Calculated properties

- WVS2Te2 (No. 187), Sb substitutional on vanadium (Sb_V), 1/4 substitution: GGA-PBEsol (remark: doubtful: it includes the strain energy of another functional's geometry) energy of substitution 3.01 eV